Calculated properties

With DFT-HSE06, we obtain for an O vacancy (charge +1; the missing O was bonded to 1 In, 1 Ga and 1 Zn; nearest metals Ga at 1.9 Å, In at 2.1 Å, Zn at 2.2 Å, Ga at 3.6 Å and Ga at 3.7 Å) in amorphous InGaZnO₄ generated with a cooling rate of 3 K/ps (remark: not checked against measurements; a learned potential made the glass) an energy relative to the mean of the two neighbouring charge states (positive if this form is never stable) of 0.38 eV.

Calculations on an O vacancy (charge +1; the missing O was bonded to 3 Ga; nearest metals Ga at 1.5 Å, Ga at 1.9 Å, Ga at 2.1 Å, Ga at 3.2 Å and Ga at 3.5 Å) in non-crystalline In-Ga oxide of metal composition In:Ga = 1:5 with DFT-HSE06 (remark: not checked against measurements; a learned potential made the glass) yield an energy relative to the mean of the two neighbouring charge states (positive if this form is never stable) of 1.47 eV.

Calculations on an O vacancy (charge +1; the missing O was bonded to 1 Ga and 3 Zn; nearest metals Ga at 1.8 Å, Zn at 2.1 Å, Zn at 2.7 Å, Ga at 2.8 Å and Zn at 3.1 Å) in non-crystalline Ga-Zn oxide of metal composition Ga:Zn = 1:1 with DFT-HSE06 (remark: not checked against measurements; a learned potential made the glass) yield an energy relative to the mean of the two neighbouring charge states (positive if this form is never stable) of 0.59 eV.

Calculations on an O vacancy (charge +1; the missing O was bonded to 3 In and 1 Ga; nearest metals In at 1.9 Å, In at 2.3 Å, In at 2.5 Å, Ga at 2.8 Å and In at 3.8 Å) in amorphous In-Ga-Zn oxide (In:Ga:Zn = 3:2:1) with DFT-HSE06 (remark: not checked against measurements; a learned potential made the glass; it may ionize in a larger cell) yield an energy relative to the mean of the two neighbouring charge states (positive if this form is never stable) of 0.49 eV.

Calculations on an O vacancy (charge +1; the missing O was bonded to 1 In and 3 Zn; nearest metals In at 2.0 Å, Zn at 2.4 Å, Zn at 2.5 Å, Zn at 2.7 Å and Zn at 3.7 Å) in amorphous indium gallium zinc oxide with an atomic ratio of In:Ga:Zn = 5:1:6 with DFT-HSE06 (remark: not checked against measurements; a learned potential made the glass) yield an energy relative to the mean of the two neighbouring charge states (positive if this form is never stable) of 0.69 eV.

Calculations on an O vacancy holding one H (charge 0; as H on metal; the missing O was bonded to 2 In and 1 Ga; nearest metals Zn at 1.7 Å, Ga at 1.9 Å, In at 2.4 Å, In at 2.5 Å and In at 3.8 Å) in amorphous In-Ga-Zn oxide (In:Ga:Zn = 1:2:1) with DFT-HSE06 (remark: not checked against measurements; a learned potential made the glass; it may ionize in a larger cell) yield an energy relative to the mean of the two neighbouring charge states (positive if this form is never stable) of 0.67 eV.

With DFT-HSE06, we obtain for an O vacancy holding one H (charge 0; as H on metal; the missing O was bonded to 4 Ga; nearest metals Ga at 1.6 Å, Ga at 2.0 Å, Ga at 2.2 Å, Ga at 2.2 Å and Ga at 3.3 Å) in amorphous Ga2O3 (remark: not checked against measurements; a learned potential made the glass; it may ionize in a larger cell) an energy relative to the mean of the two neighbouring charge states (positive if this form is never stable) of 0.65 eV.

Calculations on an O vacancy holding one H (charge 0; as H on metal; the missing O was bonded to 2 Ga and 1 Zn; nearest metals Ga at 1.9 Å, Ga at 2.0 Å, Zn at 2.3 Å, Ga at 3.2 Å and Ga at 3.3 Å) in non-crystalline Ga-Zn oxide of metal composition Ga:Zn = 5:1 with DFT-HSE06 (remark: not checked against measurements; a learned potential made the glass; it may ionize in a larger cell) yield an energy relative to the mean of the two neighbouring charge states (positive if this form is never stable) of 0.86 eV.